Computed values

Compound	Space group	System	Functional	H<sub>2</sub>O mass uptake (step 1) [%]
U<sub>11</sub>C<sub>4</sub>S<sub>4</sub>	C2/m, No. 12	species: H2O, start: crystal	r2SCAN	1.4